First-principles data

| formula | symmetry | system | method | remark | result |
|---|---|---|---|---|---|
| Ti3PtSe6 | R-3 | - | DFT-PBEsol | doubtful: the average over energy may be far from the value at the Fermi level itself, and can even change the other way | DOS near EF (about ±0.4 eV) 0.521 states/eV per atom |
| barium arsenide (Ba4As) | Pm-3m, cubic | Ge_As, 12.5% Ge | HISS | - | DOS near EF (about ±0.4 eV) 0.852 states/eV per atom |
| B11 AuTi | - | Ag_Au, 6.25% Ag | DFT-r2SCAN | - | DOS near EF (about ±0.4 eV) 0.533 states/eV per atom |
| GdY2Zn6Al6 intermetallic | Fmmm, orthorhombic | - | DFT-HSE06 | - | DOS near EF (about ±0.4 eV) 0.224 states/eV per atom; spin polarization around the Fermi energy -2.75 %; largest local spin magnetic moment μ_spin 7.173 μB; ΔH_mix relative to YZn2Al2 (I4/mmm) and GdZn2Al2 (I4/mmm) 0.047 meV per atom |